Cr5B2Ge in I4/mcm, neutral Ge_B defect, 32-atom supercell, elemental reference states
functional: PBEsol
defect formation energy: 2.74 eV

CaScCuS2Te in Cmcm, neutral Vac_Cu defect, 36-atom supercell, elemental reference states
functional: LDA
remark: doubtful: it includes the strain energy of another functional's geometry
defect formation energy: 0.45 eV

PdAu in C2/m, neutral H_i defect, Au-rich environment, 36 atoms per supercell
functional: vdW-DF3-opt1
remark: doubtful: it includes the strain energy of another functional's geometry
defect formation energy: -0.18 eV

In3Ga2AlN6 in P2, neutral Vac_N defect (next to 1 Al, 1 Ga and 2 In), 24-atom supercell, elemental reference states
functional: HSE06
remark: doubtful: it includes the strain energy of another functional's geometry
defect formation energy: 2.97 eV

Ir7Pt in Fm-3m, neutral Ir_Pt defect, Ir-rich environment, 32 atoms per supercell
functional: HSE06
remark: doubtful: it includes the strain energy of another functional's geometry
defect formation energy: -0.23 eV

BaTiNiAs2 in I-4m2, neutral Ni_Ti defect, 25-atom supercell, elemental reference states
functional: PBEsol
remark: doubtful
defect formation energy: 1.76 eV

ZnAt2 in I-42d, neutral O interstitial, 30-atom cell, Zn-rich
functional: HSE06
defect formation energy: 0.27 eV

SnGeSi2O8 in P2/m, neutral Si vacancy, 48-atom cell, from the pure elements
functional: HSE06
remark: doubtful: it includes the strain energy of another functional's geometry
defect formation energy: 14.97 eV

ordered In0.25Al0.75P in P-4m2, neutral In_Al defect (site 2 of 4), 32-atom supercell, elemental reference states
functional: LDA
remark: doubtful: it includes the strain energy of another functional's geometry
defect formation energy: 0.76 eV

Hf3PdNiSi3 in Amm2, neutral Si_Pd defect, 48-atom supercell, elemental reference states
functional: MACE-MPA-0 (machine-learned potential)
defect formation energy: 1.12 eV

Rb4MnBr6 in R-3c, neutral Br vacancy, 44-atom cell, from the pure elements
functional: HSE06
defect formation energy: 4.01 eV

Mg3Zn5S5Te3 in P3m1, neutral O_i defect, 48-atom supercell, elemental reference states
functional: r2SCAN
defect formation energy: -2.03 eV